## baddeleyite-type TiO2, at a pressure of 8 GPa
DFT-PBEsol results
longest center-to-vertex distance in the Ti coordination polyhedron: 2.105 angstrom
relative volume change: -3.823 %

## Sn3TiS4Se4 in Cm, [100] axis strained uniaxially by -3%
DFT-r2SCAN results
longest center-to-vertex distance in the Ti coordination polyhedron: 2.661 angstrom
mean transverse strain ε_trans: 0.866 %

## SnTi2Pb3O9 in Cm, [001] axis strained uniaxially by -1%
DFT-PBE results
longest center-to-vertex distance in the Ti coordination polyhedron: 1.742 angstrom
mean transverse strain ε_trans: 0.139 %

## BaSrTi2O6 in Pm, +3% uniaxial strain along [100]
DFT-PBE results
longest center-to-vertex distance in the Ti coordination polyhedron: 2.328 angstrom
mean transverse strain ε_trans: -1.005 %

## Ti2TaZrSi4 in Cmmm, [100] axis strained uniaxially by -1%
DFT-PBEsol results
longest center-to-vertex distance in the Ti coordination polyhedron: 2.925 angstrom
mean transverse strain ε_trans: 0.314 %

## NbTi in Cmmm, +3% equibiaxial strain in (010)
DFT-PBE results
longest center-to-vertex distance in the Ti coordination polyhedron: 2.922 angstrom
strain along the (010) plane normal: -3.553 %

## Al6WTi in C2/m, [010] axis strained uniaxially by -1.5%
DFT-r2SCAN results
longest center-to-vertex distance in the Ti coordination polyhedron: 2.859 angstrom
mean transverse strain ε_trans: 0.412 %

## FeB-type TiSi in Pnma, +1.5% equibiaxial strain in (010)
DFT-PBEsol results
longest center-to-vertex distance in the Ti coordination polyhedron: 2.784 angstrom
strain along the (010) plane normal: -1.046 %

## TiTa5C6 in C2/m, +2.4% equibiaxial strain in (001)
DFT-PBEsol results
longest center-to-vertex distance in the Ti coordination polyhedron: 2.254 angstrom
strain along the (001) plane normal: -1.524 %

## NiTi7Si8 in Pm, -2.4% equibiaxial strain in (001)
DFT-r2SCAN results
longest center-to-vertex distance in the Ti coordination polyhedron: 2.932 angstrom
strain along the (001) plane normal: 2.019 %

## C54 TiSi2 in Fddd, +2.4% equibiaxial strain in (001)
DFT-PBEsol results
longest center-to-vertex distance in the Ti coordination polyhedron: 2.812 angstrom
strain along the (001) plane normal: -0.560 %

## Al3IrRu4NbTi in Amm2, -0.75% equibiaxial strain in (100)
DFT-r2SCAN results
longest center-to-vertex distance in the Ti coordination polyhedron: 3.224 angstrom
strain along the (100) plane normal: 0.624 %

## HfTi7Si8 in Fmmm, +3% biaxial strain in the (100) plane
DFT-r2SCAN results
longest center-to-vertex distance in the Ti coordination polyhedron: 2.985 angstrom
strain along the (100) plane normal: -2.705 %

## SnTiTe4 in P2/m, [010] axis strained uniaxially by +2%
PBE+D3(BJ) results
longest center-to-vertex distance in the Ti coordination polyhedron: 2.780 angstrom
mean transverse strain ε_trans: -0.521 %

## ordered Hf0.5Zr0.25Ti0.25O2 in C222
DFT-PBEsol results
longest center-to-vertex distance in the Ti coordination polyhedron: 2.032 angstrom

## Mo2NbTi in Imm2, +1.6% equibiaxial strain in (001)
DFT-PBEsol results
longest center-to-vertex distance in the Ti coordination polyhedron: 3.207 angstrom
strain along the (001) plane normal: -1.789 %

## TiSnPb2S6 in Amm2, at a pressure of 1 GPa
DFT-PBEsol results
longest center-to-vertex distance in the Ti coordination polyhedron: 2.320 angstrom
relative volume change: -5.104 %

## VTi2ZrC4 in Pmmm, -1.2% equibiaxial strain in (001)
DFT-PBE results
longest center-to-vertex distance in the Ti coordination polyhedron: 2.225 angstrom
strain along the (001) plane normal: 0.674 %

## Al12MoNbTi2 in Pmmm, -1.5% equibiaxial strain in (100)
DFT-PBEsol results
longest center-to-vertex distance in the Ti coordination polyhedron: 2.837 angstrom
strain along the (100) plane normal: 0.972 %

## Al2TiLa3O9 in Cmmm
DFT-r2SCAN results
longest center-to-vertex distance in the Ti coordination polyhedron: 1.992 angstrom

## TiSiO4 in Cmmm, +0.5% equibiaxial strain in (010)
DFT-PBE results
longest center-to-vertex distance in the Ti coordination polyhedron: 2.019 angstrom
strain along the (010) plane normal: -0.090 %

## Mo3NbTi2 in Cmmm, +2.4% equibiaxial strain in (001)
DFT-PBEsol results
longest center-to-vertex distance in the Ti coordination polyhedron: 3.244 angstrom
strain along the (001) plane normal: -2.605 %

## Ti3NbSi2Ge2 in Pmmm, [001] axis strained uniaxially by -1%
DFT-r2SCAN results
longest center-to-vertex distance in the Ti coordination polyhedron: 2.974 angstrom
mean transverse strain ε_trans: 0.413 %

## TiZrPbCaO6 in Pm, +2% equibiaxial strain in (010)
DFT-PBEsol results
longest center-to-vertex distance in the Ti coordination polyhedron: 2.040 angstrom
strain along the (010) plane normal: -1.544 %

## VTi3Si8 in Amm2, -0.8% equibiaxial strain in (001)
DFT-r2SCAN results
longest center-to-vertex distance in the Ti coordination polyhedron: 2.807 angstrom
strain along the (001) plane normal: 0.551 %

## Ti2HfN3 in Immm, [100] axis strained uniaxially by -2.4%
DFT-PBE results
longest center-to-vertex distance in the Ti coordination polyhedron: 2.195 angstrom
mean transverse strain ε_trans: 0.587 %

## Nb2WTiO8 in Pm, +1.6% biaxial strain in the (001) plane
DFT-r2SCAN results
longest center-to-vertex distance in the Ti coordination polyhedron: 2.019 angstrom
strain along the (001) plane normal: -2.054 %

## ordered Zr0.5Ti0.5O2 in Cmmm, +1.6% equibiaxial strain in (100)
DFT-PBEsol results
longest center-to-vertex distance in the Ti coordination polyhedron: 2.023 angstrom
strain along the (100) plane normal: -0.764 %

## Mo5Ti3N8 in Pmm2, [001] axis strained uniaxially by -1.5%
DFT-r2SCAN results
longest center-to-vertex distance in the Ti coordination polyhedron: 2.200 angstrom
mean transverse strain ε_trans: 0.344 %

## Ti2VMoN2 in Imm2, +2% uniaxial strain along [010]
DFT-r2SCAN results
longest center-to-vertex distance in the Ti coordination polyhedron: 2.169 angstrom
mean transverse strain ε_trans: -0.565 %

## MoNbTiSi6 in P2, +0.75% equibiaxial strain in (001)
DFT-r2SCAN results
longest center-to-vertex distance in the Ti coordination polyhedron: 2.836 angstrom
strain along the (001) plane normal: -0.307 %

## ordered Hf0.25Zr0.5Ti0.25N in Pmm2, +1.5% equibiaxial strain in (001)
DFT-r2SCAN results
longest center-to-vertex distance in the Ti coordination polyhedron: 2.286 angstrom
strain along the (001) plane normal: -0.999 %